Calculated properties

With ωB97X-D3(BJ), we obtain for gaseous GeF(OH)2⁺ (singlet, cation of: fluorodihydroxogermanium) a Ge Hirshfeld charge of 1.02 e, a F Hirshfeld charge of -0.12 e and a sum of the O and H Hirshfeld charges in each hydroxo ligand of 0.05 e.
Calculations on the reaction Mo(CO)6 → Mo(CO)5* + CO on β-Si3N4(0001) with 6.0 Cl and 6.0 NH per nm² (1.50 nm² cell, gas at 10 Pa) with transition-state theory on optB88-vdW//r2SCAN+rVV10 (remark: r2SCAN+rVV10 missed its lab check on sticking probabilities) yield an Arrhenius activation energy for reaction from the adsorbed state (250 °C) of 1.49 eV, a common logarithm of the forward reaction rate coefficient (per second, from the adsorbed state) at 250 °C of -0.8, a log10(k_−1/s⁻¹) for the reverse step at 250 °C of 8.3 and a log10 of the probability of reaction per gas-surface collision at 250 °C of -13.9.
With rev-vdW-DF2, we obtain for the surface reaction Ir(CH2CHCH2)2(ads) + H(ads) → Ir(CH2CHCH2)(ads) + CH3CHCH2(ads) on Si-terminated IrSi(011) (lattice parameters b < a < c) (remark: this method puts whole depositions too far uphill) a reaction energy with each species adsorbed separately of -0.41 eV.
With optB88-vdW//rev-vdW-DF2, we obtain for the reaction TaI* + H* → Ta* + HI* on N-terminated ε-TaN(10-11) (remark: this method puts whole depositions too far uphill) a reaction energy with each species adsorbed separately of 2.81 eV.
With rev-vdW-DF2//r2SCAN+rVV10, we obtain for the reaction Co* + 2 Cl* + pyridine(g) → Co vacancy + CoCl2(py)(g) (py = pyridine) at a top Co atom (originally bonded to 5 Cl) on CoCl2(10-14) surface (lateral cell area of 1.49 nm²) (remark: not checked against measurements) an overall reaction energy, normalised to the number of atoms removed of 0.80 eV.
Calculations on an O atom (bonded to 1 In and 3 Zn; to 4 Zn without the defect; 2.77 Å from the defect) at an O vacancy holding one H (charge +1; as H on metal; the missing O was bonded to 1 In and 3 Zn; nearest metals Zn at 1.7 Å, In at 2.1 Å, Zn at 2.2 Å, Zn at 2.5 Å and Zn at 3.1 Å) in In-Zn-O in the amorphous phase (In:Zn at. ratio 1:3) with HSE06 on r2SCAN geometries (remark: such values missed their lab check; a learned potential made the glass) yield a C_Q(¹⁷O) of 4.15 MHz.
Calculations on the reaction Si-O + H2 → Si-H + H-O of one molecule with one Si-O bond in FSG (SiOF) with 7 at.% F (modeled as Si36F8O68) (before the reactant molecule is introduced, at a 1.62 Å bond chosen as representative, target Si bound to 4 O, leaving-group O shared by 2 Si with a bridging angle of 128°) with r2SCAN+rVV10 (remark: the glass is a bond-switching model) yield a QTAIM charge of the attacked Si center of 3.27 e and a Bader charge on the leaving O atom of -1.63 e.
Calculations on gaseous Sn(OH)2 (name: dihydroxotin) with ωB97M-V//ωB97X-D3(BJ) yield a ΔE_relax (cation, neutral geometry → cation geometry) of -0.39 eV and an energy change on structural relaxation of the anion after vertical electron attachment of -0.19 eV.